Computed values

[transition-state theory on ωB97M-V//r2SCAN+rVV10] amorphous Al2O3 surface bearing 7.2 OH groups per nm², reaction O-H* + Ru(tmm)(CO)3 → O-Ru(CO)3(tmm·H)* (Ru(tmm)(CO)3 = tricarbonyl(trimethylenemethane)ruthenium) at a full inhibitor layer of acetylacetone (enol) (bound by Hacac + OH* → C5H7O2* + H2O; 3.6 per nm²), less one molecule per cell,, 10 Pa gas pressure, 1.11 nm² cell (remark: not checked against measurements; an unconfirmed saddle; one patch of a glass that a learned potential made; the product can fall back, so it assumes a further step that takes 1 s; the slab has a lower form; with estimated vibrations): log10 of the net rate per site in s⁻¹, ignoring competing reactions (150 °C) = -18.4, log10 of the net rate per site in s⁻¹, ignoring competing reactions (250 °C) = -16.6, log10 of the net rate per site in s⁻¹, ignoring competing reactions (350 °C) = -16.2
[ωB97M-V/C-PCM//B3LYP-D4] the aqueous cleavage of the Si-N bond of Si(NH2)2(OH)-NHSiH3 (a cluster model of silicon nitride) by water (helped by ethylenediamine), 3 further explicit waters, etchant at 1 mol/L, associative path (remark: this method missed its lab check): Gibbs energy of the reactant complex relative to the separated reactants (25 °C) = 24.0 kJ/mol, Gibbs energy of the first transition state relative to the separated reactants (Si-O forms and H transfer, 25 °C) = 62.5 kJ/mol, Gibbs energy of the first intermediate relative to the separated reactants (adduct, 25 °C) = 52.5 kJ/mol, Gibbs energy of the second transition state relative to the separated reactants (H transfer, 25 °C) = 72.0 kJ/mol, Gibbs energy of the second intermediate relative to the separated reactants (adduct, 25 °C) = 7.4 kJ/mol, Gibbs energy of the third transition state relative to the separated reactants (2 H transfers, 25 °C) = 62.0 kJ/mol